DFT results

With r2SCAN, we obtain for scandium zirconium silicide (ScZr₂Si₂) [P4/mbm, no. 127] a volume of 18.8 Å³ per atom.
Calculations on the Ba-La-Ir compound BaLa₈Ir₄ [C2/m, no. 12] with r2SCAN yield a volume of 36.0 Å³ per atom.
Calculations on C₁₄H₁₉BO₄ [P2₁, no. 4] with r²SCAN+rVV10 yield a volume of 8.8 Å³ per atom.
With r2SCAN, we obtain for zirconium niobium germanide (ZrNbGe) [P4/nmm, no. 129] a volume of 18.7 Å³ per atom.